First-principles data

[MGGAC] YUO₄ [P4/mmm, no. 123], +1.6% biaxial strain parallel to (001): total magnetic moment per atom = 0.2 μ_B/atom
[optPBE-vdW] Ti₄Co₃ [R-3, no. 148]: total magnetic moment per atom = 0.2 μ_B/atom